First-principles data

c-BP, As in an interstitial position, in the q = +1 charge state; HSE06 hybrid DFT (remark: from a small supercell, whose images affect the defect strongly); minimum principal value of the onsite force-constant tensor Φii of the arsenic atom: 11.1 eV/Å²; on-site force constant of As along the intermediate principal axis: 15.2 eV/Å²; on-site IFC of As (stiffest axis): 36.0 eV/Å²
amorphous SiO2 surface with 4.1 OH groups per nm², band of the symmetric Si-O stretch of OH bonded to Si (mixed with the Si-O stretch of OH bonded to Si; one mode per cell), lateral cell size 1.5 nm²; rev-vdW-DF2 (remark: one small patch, and a learned potential made the glass); mean length of the bonds involved in the stretch: 1.634 Å
4H-SiC (space group P63mc), Si on C's site next to interstitial N, 4H polytype, charge +1, C1 symmetry, atom: the defect's N, with 3 Si as neighbours; r2SCAN meta-GGA; Einstein frequency along the stiffest axis (all other atoms fixed): 1029 1/cm; second-highest vibrational wavenumber from the single-atom partial Hessian (all other atoms frozen): 757 1/cm; lowest vibrational wavenumber from the single-atom partial Hessian (all other atoms frozen): 346 1/cm
an O vacancy near the interface of amorphous SiO2 on monolayer MoS2, 3.5 Å into the amorphous SiO2 from interface 2, at a site bonded to 2 Si; HSE06+D3(BJ) (remark: one site in one model); net spin magnetic moment in charge state 0: 0.00 μ_B; minimum silicon–silicon separation across the vacancy in the 0 charge state: 2.50 Å